Computed values

Compound & Space group & System & Theory & Bader charge of Br [e] & Bader volume of Br [Å³] \\
\hline
HfN & Fm-3m & Br trapped at a vacancy of N, Br next to 6 Hf and 12 N & DFT-r2SCAN & -0.93 & 18.2 \\